ErRbSe₃Zn in Cmcm / DFT-r2SCAN (remark: 4f moments left out) / magnetic moment: 0.00 μB per atom
BaNbS₃ in P6₃/mmc / DFT-r2SCAN / volume: 23.7 Å³ per atom
Cu₂S₂Se₂SiZn in C2 / an optimally tuned hybrid (PBE-based, with a spin-orbit correction) / calculated excess of the least direct gap over the band gap, by the optimally tuned hybrid: 0.00 eV
La₃O₆Y in R-3 / PBE0 / static dielectric constant: 15.4